Computed values

Pca2₁ Hf0.5Zr0.5O2 with 12.5% Gd on cation sites, compensated by vacancies on 3.12% of O sites, (111) film at -2% biaxial strain, one quasi-random Hf14Zr14Gd4O62 cell, uniform polarization reversal through the tetragonal structure by HSE06 on r²SCAN+rVV10 geometries (remark: not checked against measurements; the tetragonal structure is distorted; the reversed state isn't stable) → Eb to reach the tetragonal phase 32.5 meV per formula unit
Pca2₁ ZrO2 with 12.5% Y on cation sites, compensated by vacancies on 3.12% of O sites, (111) film at +2% biaxial strain, one quasi-random Zr28Y4O62 cell, uniform polarization reversal through the tetragonal structure by r²SCAN+rVV10 (remark: not checked against measurements; the polar phase is strongly distorted; a more distorted form of the stress-free polar phase is lower; the tetragonal structure is distorted; the reversed state isn't stable) → Eb to reach the tetragonal phase 1.5 meV per formula unit
Pca2₁ Hf0.25Zr0.75O2 with 6.25% Ca on cation sites, compensated by vacancies on 3.12% of O sites, stress-free, one quasi-random Zr23Hf7Ca2O62 cell, uniform polarization reversal through the tetragonal structure by HSE06 on r²SCAN+rVV10 geometries (remark: not checked against measurements; the tetragonal structure is distorted; the reversed state isn't stable) → Eb to reach the tetragonal phase 26.6 meV per formula unit
ZrO2:(La,V) in the polar Pca2₁ phase, on 9.38% and 9.38% of cation sites respectively, stress-free, one quasi-random Zr26La3V3O64 cell, uniform polarization reversal through the tetragonal structure by HSE06 on r²SCAN+rVV10 geometries (remark: not checked against measurements; the polar phase is strongly distorted; the tetragonal structure is distorted; the reversed state isn't stable) → Eb to reach the tetragonal phase 20.0 meV per formula unit
Hf0.5Zr0.5O2:(Al,P) in the polar Pca2₁ phase, on 6.25% and 6.25% of cation sites respectively, stress-free, one quasi-random Hf14Zr14Al2P2O64 cell, uniform polarization reversal through the tetragonal structure by r²SCAN+rVV10 (remark: not checked against measurements; the tetragonal structure is distorted; the reversed state isn't stable) → Eb to reach the tetragonal phase 14.6 meV per formula unit